DFT results

We ran PBE on VCo2NiSi2 (Pmn2_1) (at 2 gigapascals) and found that its longest distance from V to its first shell of neighbours is 2.852 Å and its change in volume is -0.969 %. When CaCrSi2O7 (Cmcm) is calculated with PBE+U, the net moment is 0.18 μB per atom. When bcc iron (Im-3m) (uniaxially strained by +2.4% along [001]) is calculated with LAK, the density of states within about 0.2 eV of the Fermi level is 0.599 states/eV per atom, the mean Fermi velocity is 5.106 10⁵ m/s, the spin polarisation near the Fermi level is -65.71 % and the largest spin moment on one atom is 2.669 μB. In experiments on unstrained Fe (bcc, Im-3m), the ordered moment is 2.2 μB (for Fe, 0 K, neutron diffraction). When AuSn2Sb2 (Aea2) ((001) plane strained biaxially by +2%, remaining dimensions unchanged) is calculated with PBEsol (remark: doubtful), the density of states within about 0.2 eV of the Fermi level is 0.492 states/eV per atom and the energy relative to the unstrained cell is 8.196 meV/atom. We ran PBEsol on RuNi3Si8 (C2/m) and found that its density is 5.174 g/cm³, its mean distance to the nearest neighbour is 2.338 Å, its lattice constant a is 12.82 Å, its lattice constant b is 3.821 Å, its lattice constant c is 6.677 Å and its β of the conventional cell is 99.94 °. When Si3C2Ge (Imm2) ((001) plane strained biaxially by -3%, remaining dimensions unchanged) is calculated with PBE, the density of states within about 0.2 eV of the Fermi level is 0.128 states/eV per atom and the mean in-plane stress, positive in tension is -10.46 GPa. We ran PBEsol on orthorhombic NiGe (Pnma) and found that its density of states within about 0.2 eV of the Fermi level is 0.326 states/eV per atom. When Pb6S3SeTe2 (P2/m) is calculated with PET-OMat-S (machine-learned potential), the volume is 30.3 Å³ per atom.